First-principles data

We ran transition-state theory on r2SCAN+rVV10 on dichlorobis(cyclopentadienyl)hafnium adsorbed on a full inhibitor layer of bis(dimethylamino)dimethylsilane (bound by SiMe2(NMe2)2 + H* → SiC4H12N* + C2H7N; 2.1 per nm²) on amorphous SiO2 with 4.1 OH per nm² (1.45 nm² cell) (remark: not checked against measurements; one patch of a glass that a learned potential made; the slab has a lower form; with estimated vibrations) and found that its Arrhenius activation energy of molecular desorption at 250 °C is 0.75 eV, its log10 of the desorption prefactor of the molecularly adsorbed species in s⁻¹ at 250 °C is 17.6, its decadic logarithm of the molecular desorption rate constant in s⁻¹ at 150 °C is 8.7, its decadic logarithm of the molecular desorption rate constant in s⁻¹ at 250 °C is 10.4 and its decadic logarithm of the molecular desorption rate constant in s⁻¹ at 350 °C is 11.6. We ran transition-state theory on rev-vdW-DF2//r2SCAN+rVV10 on tricarbonyl(trimethylenemethane)ruthenium adsorbed on a full inhibitor layer of trimethoxy(propyl)silane (bound by Si(nPr)(OMe)3 → SiC6H15O3* + ½ H2; 1.9 per nm²), less one molecule per cell, on bare Ru(0001) slab (1.57 nm² surface unit cell) (remark: not checked against measurements; with estimated vibrations) and found that its Arrhenius activation energy of molecular desorption at 250 °C is 0.83 eV, its decadic logarithm of the molecular desorption rate constant in s⁻¹ at 150 °C is 8.2, its decadic logarithm of the molecular desorption rate constant in s⁻¹ at 250 °C is 10.2 and its decadic logarithm of the molecular desorption rate constant in s⁻¹ at 350 °C is 11.4. When tetrakis(dimethylamido)hafnium adsorbed on a full inhibitor layer of methoxytrimethylsilane (bound by SiMe3(OMe) + H* → SiC3H9* + CH4O; 2.5 per nm²) on amorphous HfO<sub>2</sub> film surface with an areal OH density of 6.7/nm² (1.19 nm² surface unit cell) is calculated with transition-state theory on optB88-vdW//r2SCAN+rVV10 (remark: not checked against measurements; one patch of a glass that a learned potential made; with estimated vibrations), the Arrhenius activation energy of molecular desorption at 250 °C is 1.05 eV, the decadic logarithm of the molecular desorption rate constant in s⁻¹ at 150 °C is 6.5, the decadic logarithm of the molecular desorption rate constant in s⁻¹ at 250 °C is 9.0 and the decadic logarithm of the molecular desorption rate constant in s⁻¹ at 350 °C is 10.6. We ran transition-state theory on r2SCAN+rVV10 on bis(cyclopentadienyl)dihydridomolybdenum adsorbed on a full inhibitor layer of acetylacetone (enol) (bound by Hacac + NH2* → C5H7O2* + NH3; 3.4 per nm²) on a-Si<sub>3</sub>N<sub>4</sub> with an areal density of 4.3 per nm² for NH<sub>2</sub> and 4.3 per nm² for NH (1.16 nm² surface unit cell) (remark: not checked against measurements; one patch of a glass that a learned potential made; the slab has a lower form; with estimated vibrations) and found that its Arrhenius activation energy of molecular desorption at 250 °C is 0.57 eV, its log10 of the desorption prefactor of the molecularly adsorbed species in s⁻¹ at 250 °C is 17.0, its decadic logarithm of the molecular desorption rate constant in s⁻¹ at 150 °C is 10.2, its decadic logarithm of the molecular desorption rate constant in s⁻¹ at 250 °C is 11.6 and its decadic logarithm of the molecular desorption rate constant in s⁻¹ at 350 °C is 12.4. We ran transition-state theory on r2SCAN+rVV10 on tetrakis(ethylmethylamido)hafnium adsorbed on 0.50 ML O/W(110) in the (2×1) phase (3-fold hollow sites) (1.13 nm² surface unit cell) (remark: not checked against measurements; crowded by its periodic images) and found that its Arrhenius activation energy of molecular desorption at 250 °C is 2.58 eV, its log10 of the desorption prefactor of the molecularly adsorbed species in s⁻¹ at 250 °C is 24.1, its decadic logarithm of the molecular desorption rate constant in s⁻¹ at 150 °C is -6.6, its decadic logarithm of the molecular desorption rate constant in s⁻¹ at 250 °C is -0.7, its decadic logarithm of the molecular desorption rate constant in s⁻¹ at 350 °C is 3.3 and its decadic logarithm of the molecular desorption rate constant in s⁻¹ at 450 °C is 6.1. When trimethylaluminium adsorbed on bare Mo(110) slab (1.12 nm² surface unit cell) is calculated with transition-state theory on r2SCAN+rVV10 (remark: a lower, reacted state exists), the Arrhenius activation energy of molecular desorption at 250 °C is 2.14 eV, the log10 of the desorption prefactor of the molecularly adsorbed species in s⁻¹ at 250 °C is 19.6, the decadic logarithm of the molecular desorption rate constant in s⁻¹ at 150 °C is -5.9, the decadic logarithm of the molecular desorption rate constant in s⁻¹ at 250 °C is -1.0, the decadic logarithm of the molecular desorption rate constant in s⁻¹ at 350 °C is 2.3 and the decadic logarithm of the molecular desorption rate constant in s⁻¹ at 450 °C is 4.6. We ran transition-state theory on r2SCAN+rVV10 on HfCl4 adsorbed on a full inhibitor layer of 3-hexyne (bound by hexyne → C6H9* + ½ H2; 3.4 per nm²), less one molecule per cell, on bare Co(0001) slab (1.47 nm² surface unit cell) (remark: not checked against measurements; with estimated vibrations) and found that its Arrhenius activation energy of molecular desorption at 250 °C is 0.55 eV, its log10 of the desorption prefactor of the molecularly adsorbed species in s⁻¹ at 250 °C is 16.5, its decadic logarithm of the molecular desorption rate constant in s⁻¹ at 150 °C is 9.9, its decadic logarithm of the molecular desorption rate constant in s⁻¹ at 250 °C is 11.2 and its decadic logarithm of the molecular desorption rate constant in s⁻¹ at 350 °C is 12.0. When MoCl5 adsorbed on amorphous Al<sub>2</sub>O<sub>3</sub> film surface with an areal OH density of 7.2/nm² (1.11 nm² surface unit cell) is calculated with transition-state theory on r2SCAN+rVV10 (remark: not checked against measurements; includes a rearrangement of the surface; one patch of a glass that a learned potential made; the reference surface relaxed to a lower form; the slab has a lower form), the Arrhenius activation energy of molecular desorption at 250 °C is 1.88 eV, the log10 of the desorption prefactor of the molecularly adsorbed species in s⁻¹ at 250 °C is 17.7, the decadic logarithm of the molecular desorption rate constant in s⁻¹ at 150 °C is -4.7, the decadic logarithm of the molecular desorption rate constant in s⁻¹ at 250 °C is -0.4, the decadic logarithm of the molecular desorption rate constant in s⁻¹ at 350 °C is 2.5 and the decadic logarithm of the molecular desorption rate constant in s⁻¹ at 450 °C is 4.6. We ran transition-state theory on optB88-vdW//r2SCAN+rVV10 on tetrakis(dimethylamido)hafnium adsorbed on a full inhibitor layer of trimethoxy(propyl)silane (bound by Si(nPr)(OMe)3 → SiC5H13O2* + CH3O*; 1.7 per nm²), less one molecule per cell, on pristine TiN(100) (1.78 nm² surface unit cell) (remark: not checked against measurements; its electronic state is in doubt; with estimated vibrations) and found that its Arrhenius activation energy of molecular desorption at 250 °C is 1.17 eV, its decadic logarithm of the molecular desorption rate constant in s⁻¹ at 150 °C is 5.2, its decadic logarithm of the molecular desorption rate constant in s⁻¹ at 250 °C is 7.9 and its decadic logarithm of the molecular desorption rate constant in s⁻¹ at 350 °C is 9.7. When HfCl4 adsorbed on a full inhibitor layer of acetic acid (bound by AcOH → C2H3O2* + ½ H2; 6.7 per nm²), less one molecule per cell, on bare Cu(111) (1.48 nm² cell) is calculated with transition-state theory on optB88-vdW//r2SCAN+rVV10 (remark: not checked against measurements; the inhibitors move aside, over an unknown barrier; with estimated vibrations), the Arrhenius activation energy of molecular desorption at 250 °C is 2.02 eV, the decadic logarithm of the molecular desorption rate constant in s⁻¹ at 150 °C is -7.2, the decadic logarithm of the molecular desorption rate constant in s⁻¹ at 250 °C is -2.6 and the decadic logarithm of the molecular desorption rate constant in s⁻¹ at 350 °C is 0.5. We ran transition-state theory on r2SCAN+rVV10 on MoCl5 adsorbed on a full inhibitor layer of butanethiol (bound by BuSH + OH* → C4H9S* + H2O; 4.1 per nm²), less one molecule per cell, on amorphous MoO3 with 4.1 OH per nm² (a model of molybdenum's native oxide) (1.46 nm² cell) (remark: not checked against measurements; one patch of a glass that a learned potential made; with estimated vibrations) and found that its Arrhenius activation energy of molecular desorption at 400 °C is 0.79 eV, its log10 of the desorption prefactor of the molecularly adsorbed species in s⁻¹ at 400 °C is 17.8, its decadic logarithm of the molecular desorption rate constant in s⁻¹ at 250 °C is 10.2, its decadic logarithm of the molecular desorption rate constant in s⁻¹ at 400 °C is 11.9 and its decadic logarithm of the molecular desorption rate constant in s⁻¹ at 550 °C is 13.0. We ran transition-state theory on HSE06-D3(BJ)//r2SCAN+rVV10 on tricarbonyl(1,3-cyclohexadiene)ruthenium adsorbed on hydroxylated m-ZrO<sub>2</sub>(-111) with 4.5 bridging OH/nm² (1.33 nm² surface unit cell) (remark: not checked against measurements) and found that its Arrhenius activation energy of molecular desorption at 250 °C is 0.89 eV, its decadic logarithm of the molecular desorption rate constant in s⁻¹ at 150 °C is 7.7, its decadic logarithm of the molecular desorption rate constant in s⁻¹ at 250 °C is 9.7, its decadic logarithm of the molecular desorption rate constant in s⁻¹ at 350 °C is 11.1 and its decadic logarithm of the molecular desorption rate constant in s⁻¹ at 450 °C is 12.0. When tris(acetylacetonato)ruthenium adsorbed on amorphous WO<sub>3</sub> surface bearing 4.1 OH groups per square nanometer, a model of the native oxide on W metal (1.46 nm² surface unit cell) is calculated with transition-state theory on rev-vdW-DF2//r2SCAN+rVV10 (remark: not checked against measurements; one patch of a glass that a learned potential made), the Arrhenius activation energy of molecular desorption at 250 °C is 1.23 eV, the decadic logarithm of the molecular desorption rate constant in s⁻¹ at 150 °C is 5.2, the decadic logarithm of the molecular desorption rate constant in s⁻¹ at 250 °C is 8.0, the decadic logarithm of the molecular desorption rate constant in s⁻¹ at 350 °C is 9.9 and the decadic logarithm of the molecular desorption rate constant in s⁻¹ at 450 °C is 11.3. We ran transition-state theory on HSE06-D3(BJ)//r2SCAN+rVV10 on 3-hexyne adsorbed on Cu<sub>2</sub>O(100) model of the Cu native oxide, with 5.6 bridging OH sites per nm² (1.43 nm² surface unit cell) (remark: not checked against measurements) and found that its Arrhenius activation energy of molecular desorption at 250 °C is 0.74 eV, its decadic logarithm of the molecular desorption rate constant in s⁻¹ at 150 °C is 7.9, its decadic logarithm of the molecular desorption rate constant in s⁻¹ at 250 °C is 9.7, its decadic logarithm of the molecular desorption rate constant in s⁻¹ at 350 °C is 10.8 and its decadic logarithm of the molecular desorption rate constant in s⁻¹ at 450 °C is 11.6. When butanal adsorbed on bare C54-TiSi2(001) (1.57 nm² cell) is calculated with transition-state theory on optB88-vdW//r2SCAN+rVV10 (remark: not checked against measurements; the adsorbed molecule has a nearly broken bond; the slab has a lower form), the Arrhenius activation energy of molecular desorption at 250 °C is 2.24 eV, the decadic logarithm of the molecular desorption rate constant in s⁻¹ at 150 °C is -7.9, the decadic logarithm of the molecular desorption rate constant in s⁻¹ at 250 °C is -2.8, the decadic logarithm of the molecular desorption rate constant in s⁻¹ at 350 °C is 0.7 and the decadic logarithm of the molecular desorption rate constant in s⁻¹ at 450 °C is 3.1. We ran transition-state theory on ωB97M-V//r2SCAN+rVV10 on HfCl4 adsorbed on a full inhibitor layer of ethanol (bound by EtOH + OH* → C2H5O* + H2O; 4.1 per nm²) on amorphous TiO2 with 4.1 OH per nm² (1.46 nm² cell) (remark: not checked against measurements; one patch of a glass that a learned potential made; with estimated vibrations) and found that its Arrhenius activation energy of molecular desorption at 250 °C is 1.94 eV, its decadic logarithm of the molecular desorption rate constant in s⁻¹ at 150 °C is -4.6, its decadic logarithm of the molecular desorption rate constant in s⁻¹ at 250 °C is -0.1 and its decadic logarithm of the molecular desorption rate constant in s⁻¹ at 350 °C is 2.9.